- Zr4Nb4Si8Sb4Se3S in P4mm: DFT (PBEsol) compression modulus 135 GPa
- YZrRe3Os in P6_3mc: r2SCAN meta-GGA compression modulus 241 GPa
- Ir5Be3Si2 in R-3m: r2SCAN meta-GGA compression modulus 289 GPa
- pyrite-type ZnSe2 in Pa-3: r2SCAN+rVV10 compression modulus 70 GPa
- LiCu5Mg3Zn4Al4Se16 in P1: r2SCAN meta-GGA compression modulus 60 GPa
- CsSr3Ge4 in Pmmn: r2SCAN meta-GGA compression modulus 27 GPa
- Li17GdTa18CO35 in Cm: r2SCAN meta-GGA compression modulus 176 GPa
- HfZrAu2 in P4mm: r2SCAN meta-GGA compression modulus 145 GPa
- Co2TeO6 in P-31m: r2SCAN+U+rVV10 compression modulus 82 GPa
- TiVO3 in R-3: r2SCAN+U compression modulus 190 GPa
- CsLuSc2Zr2N6 in P6_3/mmc: r2SCAN meta-GGA compression modulus 159 GPa
- CoNi in R-3m: r2SCAN meta-GGA compression modulus 215 GPa